Crystal & System & Functional & Remark & Result \\
\hline
dissociation of adsorbed NH$_{3}$ into NH$_{2}$* and H* on Al-terminated Al$_{3}$Ti(110) & - & harmonic transition-state theory on RPBE//rev-vdW-DF2 & - & log10 of the forward rate constant in s⁻¹ at 200 °C 0.2; log10 of the forward rate constant in s⁻¹ at 300 °C 2.3; log10 of the forward rate constant in s⁻¹ at 400 °C 3.7; log10 k$_{b}$ (s⁻¹ per site, unit coverages) at 300 °C 1.3; reactive sticking coefficient at 300 °C (log10) -8.8 \\
the reaction BCl3* → BCl2* + Cl* on Ir(111) & - & harmonic transition-state theory on RPBE//rev-vdW-DF2 & - & log10 of the forward rate constant in s⁻¹ at 200 °C 11.9; log10 of the forward rate constant in s⁻¹ at 300 °C 12.1; log10 of the forward rate constant in s⁻¹ at 400 °C 12.3; log10 k$_{b}$ (s⁻¹ per site, unit coverages) at 300 °C 7.9; reactive sticking coefficient at 300 °C (log10) -5.2 \\
Al(CH$_{3}$)$_{2}$Cl* dissociation to Al(CH$_{3}$)$_{2}$* + Cl* at the (111) surface of molybdenum & - & r2SCAN+rVV10//rev-vdW-DF2 & this method puts whole depositions too far uphill & Δ$_{r}$E for separately adsorbed species -0.11 eV \\
formation of CH$_{3}$NCH* and an adsorbed hydrogen atom from CH$_{3}$NCH$_{2}$* on silicon-terminated C49-type TiSi$_{2}$(021) (Miller indices for a < c < b) & - & RPBE//rev-vdW-DF2 & not checked against measurements & Δ$_{r}$E for separately adsorbed species -0.18 eV \\
Σ3(55$\bar{1}$)/(117)[1$\bar{1}$0] asymmetric tilt GB in diamond cubic Si & - & r2SCAN & from thin grains and few k-points, so it can be tenths of an eV off; may depend on the cell's size & energy of the highest occupied state relative to the bulk valence-band top 0.21 eV; lowest unoccupied state energy referenced to the bulk conduction-band minimum -0.24 eV \\
bare Ru(0001) & C atom (in C8H20N2Si; bonded to N and 3 C; C-N 1.51 Å, C-C 1.52 to 1.53 Å) of reacted SiH2(NHtBu)2 (split into C8H21N2Si (on Ru) and H (on Ru)), coverage 0.63 per nm² & RPBE ΔSCF on r2SCAN+rVV10 geometries & not checked against measurements; other products may be lower & core-level C 1s binding-energy shift (relative to C bonded to N and 3 C in gaseous SiH2(NHtBu)2, after adding the adsorbate-free surface's work function) -0.46 eV \\
I-adsorbed Al(110) (θ = 13.3 I/nm², initially adsorbate-free surface) & reaction 1/2 I2(g) → I(surface), 0.90 nm² cell & rev-vdW-DF2//r2SCAN+rVV10 & r2SCAN+rVV10 missed its lab check; a rebuilt layer, which a real surface needn't reach & average reaction energy from zero to this coverage -1.19 eV; coverage-averaged reaction energy, 8.9 nm⁻² → this coverage -0.74 eV \\
GeF + F⁺ + 2e⁻ channel in the electron ionization of gas-phase GeF$_{2}$ & - & CCSD(T)//ωB97X-D3(BJ) & not checked against measurements & E$_{th}$ (thermochemical, 0 K) 22.99 eV \\
amorphous SiO$_{2}$ slab bearing 4.1 OH per square nanometer of surface & band of the O-H stretch of hydrogen-bonded OH bonded to Si (the 3rd highest in wavenumber of 3 such; one mode per cell) at the reacting site before the step O-H* + HfCl4 → O-HfCl3* + HCl, 1.5 nm² cell & r2SCAN+rVV10 & such values missed their lab check in r2SCAN+rVV10; one small patch, and a learned potential made the glass; rough for a hydrogen-bonded group & anharmonic wavenumber estimated from a Morse potential 3276 cm^-1 \\
Ni(CH2CHCH2)Cp adsorbed on Si-terminated NiSi2(111) precovered with 5.2 I per nm² & 1.15 nm² cell & r2SCAN+rVV10//rev-vdW-DF2 & the same calculation in rev-vdW-DF2 missed its lab check on clean surfaces & formation energy (against Ni(CH2CHCH2)Cp(g)) -1.14 eV \\
β-silicon nitride & Si-site Mn (Mn$_{Si}$), in its lowest form at each charge & r2SCAN & not checked against measurements & ΔV$_{rel}$ (q = -1, E$_{F}$ = E$_{V}$) 7.7 Å3; relaxation volume in charge state -1 with the Fermi level at the conduction band minimum 5.4 Å3 \\
defect complex of an oxygen vacancy and an added nitrogen atom near the a-HfO$_{2}$/a-InGa$_{3}$Zn$_{2}$O$_{8}$ heterointerface & 0.7 Å into the amorphous InGa3Zn2O8 from interface 1 & HSE06 & one site in one model & net spin magnetic moment in charge state +4 1 Bohr magnetons; d$_{min}$ of the N atom (bond to O, q = +4) 1.323 Å; intrinsic atomic orbital charge, N atom, q = +4 0.01 e; Hirshfeld spin population of the most spin-polarized atom, N, charge state +4 0.55 Bohr magnetons \\